crystal; space group; system; method; E_strain [meV per atom]; mean biaxial stress (tension positive) [GPa]
4H-Ge; P63/mmc, No. 194; biaxial ε∥ = +3%, (0001) plane; CHGNet 0.3.0 (machine-learned potential); 3.027; 0.911
cubic ZnS; -; biaxial ε∥ = +0.5%, (111) plane; CHGNet 0.3.0 (machine-learned potential); 0.229; 0.416